DFT results

Compound	System	Theory	Remark	E_vac − E_CBM [eV]
chromium(III) chloride (CrCl₃)	two-dimensional structure	SCAN	-	4.49
platinum disulfide (PtS₂)	two-dimensional structure	PBE	-	4.59
W2S3Se	sheet	HSE06	doubtful	3.25
V₂MoO₈	two-dimensional structure	rSCAN	doubtful	7.26
ordered WTe₁.₅S₀.₅	two-dimensional structure	LDA	doubtful	4.19
Zr₂SnPtSe₈	two-dimensional structure	PBE	-	5.33
MoSSe	two-dimensional structure	rSCAN	-	4.26
PbAsSe	two-dimensional structure	HSE06@PBE	-	4.79
cobalt bromide (CoBr₂)	two-dimensional structure	r2SCAN	-	5.15
WSSe	two-dimensional structure	PBE+SOC	doubtful	3.40
MnFeP₂Te₆	two-dimensional structure	r2SCAN	-	4.53
InSbSeTe₂	two-dimensional structure	HSEsol	doubtful	4.81
SiGeS2Se2	sheet	PBE	-	5.85
caesium sulfide (Cs₂S)	two-dimensional structure	HSE06	-	0.77
Sb2STe2	sheet, -1.2% biaxial strain in its plane	PBE0@PBE	-	3.73
ordered In₀.₇₅Ga₀.₂₅Te₀.₅Se₀.₅	two-dimensional structure, uniaxially strained in-plane by +1%, normal to a shortest lattice vector	HSE06	doubtful	4.02
ZrTiSnS₆	two-dimensional structure, at the lattice parameters of ZrTiSnSe₆	PBEsol	-	5.68
ordered Zn₀.₅Hg₀.₅Br₂	two-dimensional structure, biaxially strained in plane by +2.4%	HSE06@PBE	-	4.41
SnP₂S₆	two-dimensional structure, biaxially strained in plane by +4%	HSE06	-	5.13
gold(I) chloride (AuCl)	two-dimensional structure, biaxially strained in plane by -1%	PBE+D3	-	3.59
HgNbSeS₂	two-dimensional structure	PBEsol	-	4.63
cobalt(II) chloride (CoCl₂)	two-dimensional structure, uniaxial strain of +0.75% parallel to the shortest primitive vector	PW91	-	6.07
Sb4S3SeTe2	sheet, -2.4% uniaxial strain in its plane, at right angles to a shortest lattice vector	PBEsol	doubtful	4.50
platinum ditelluride (PtTe₂)	two-dimensional structure	HSE06@PBE	-	3.96
MoTe2	sheet, +1.6% uniaxial strain in its plane, at right angles to a shortest lattice vector, other dimensions held	PBEsol	-	3.83
ordered In₀.₅Ga₀.₅Se₀.₅Te₀.₅	two-dimensional structure, biaxially strained in plane by +1.2%	AM05	doubtful	4.42
ZrS2	sheet, +2% biaxial strain in its plane	PBE0@PBE	-	4.37
BiSbS₃	two-dimensional structure, biaxially strained in plane by +2.4%	PBEsol	-	5.26
SnS	sheet	MS2	-	3.17
sodium tetrachlorobismuthate (NaBiCl₄)	two-dimensional structure	LDA	-	5.02
gallium telluride (GaTe)	two-dimensional structure	RPBE+D3+SOC	-	3.59
In2Ga2SSe3	sheet, +1.2% biaxial strain in its plane	PBEsol	doubtful	4.48